Calculated properties

DFT-HSE06 gives RhNb [P4/mmm] (-0.8% biaxial strain in the (100) plane) a softest optical mode frequency at q = 0 (negative if unstable) of 160.6 cm⁻¹.